First-principles data

compound, space group, method, remark, formation energy [eV/atom], observed
monoclinic MoSe8Ti2Zr, "C2/m, No. 12", rVV10, -, -0.93, -
Mg2NiCu, Fm-3m, optPBE-vdW, -, -0.16, -
Cs3Ag2I, C2/c, WC, doubtful: it includes the strain energy of another functional's geometry, -0.40, -
tetragonal CN3Nb2Ti2, "P4/mmm, No. 123", HSE, doubtful: it includes the strain energy of another functional's geometry, -1.29, -
Ca3MgAg2Tl6Al3, F222, SOGGA11, doubtful: it includes the strain energy of another functional's geometry, -0.23, -
cubic AgCl6Cs2Ga, "Fm-3m, No. 225", HSE, -, -1.49, -
GeSiCSn, Pmm2, BEEF-vdW, doubtful: it includes the strain energy of another functional's geometry, 0.50, -
monoclinic Cu4SSe3Sn2Te4Zn2, "Cm, No. 8", PET-MAD-S 1.6 (machine-learned potential), -, -0.37, -
Ba2La2SiGe3, Cm, MS-B86bl, doubtful: it includes the strain energy of another functional's geometry, -0.70, -
hexagonal CuIn3La3Pd2, "P-62m, No. 189", SG4, doubtful: it includes the strain energy of another functional's geometry, -0.68, -
tetragonal Al3CuRu2, "P4/mmm, No. 123", r²SCAN, -, -0.64, -
In4Al4N2As3P3, Cm, mBEEF, doubtful: it includes the strain energy of another functional's geometry, -0.39, -
tetragonal Cu8GaIn3Sc2Ti2, "I4/mmm, No. 139", GGA-PBEsol, -, -0.11, -
Zr3HfTi2Ge2P, Amm2, mBEEF, -, -0.94, -
Sc2Hf2Pd9Pt3, I4/mmm, GGA-PBEsol, -, -0.97, -
monoclinic S2Sc6Te3, "C2, No. 5", SCAN+rVV10, -, -1.37, -
tetragonal Cd3Mg2Se2Te3, "I-4m2, No. 119", PET-OMat-S+D3(BJ) (machine-learned potential), -, -0.61, -
monoclinic AsP5, "Cm, No. 8", r²SCAN+D4, doubtful: it includes the strain energy of another functional's geometry, 0.03, -
triclinic Mo2SSe3, "P-1, No. 2", LDA, doubtful: it includes the strain energy of another functional's geometry, -0.66, -
trigonal tantalum hemicarbide (Ta2C), "P-31m, No. 162", PET-MAD-S 1.6 (machine-learned potential), -, -0.69, Ta2C (cph metal sublattice): formation enthalpy -210 kJ/mol (298 K)
orthorhombic IO2PbSb, "Cmcm, No. 63", HSE, -, -1.12, -
monoclinic C3Hf2V2, "C2/m, No. 12", HSE, doubtful: it includes the strain energy of another functional's geometry, -0.87, -
monoclinic Cl2Cs, "C2/m, No. 12", GGA-PBEsol, -, -1.45, -
trigonal IrO6Ru2, "P-3m1, No. 164", BEEF-vdW, doubtful: it includes the strain energy of another functional's geometry, -0.67, -
Na2Ta2SeS3, P3m1, GGA-PBEsol, -, -1.19, -
tetragonal CrPd4, "I4/m, No. 87", GGA-PBEsol, not the ground state, -0.02, -
tetragonal S2Te3Zn5, "I-4m2, No. 119", GGA-PBEsol, -, -0.52, -
monoclinic AgGa10La2, "C2/m, No. 12", HSE, doubtful: it includes the strain energy of another functional's geometry, -0.45, -
hexagonal Bi2Sc6Zn, "P-62m, No. 189", LDA, doubtful: it includes the strain energy of another functional's geometry, -0.49, -
orthorhombic SeZr, "Cmcm, No. 63", optB86b-vdW, -, -1.37, -
monoclinic CrS2Sb3Se6, "C2/m, No. 12", revTPSS, doubtful: it includes the strain energy of another functional's geometry, -0.30, -
orthorhombic HfSbTi2, "Cmcm, No. 63", GGA-PBEsol, -, -0.45, -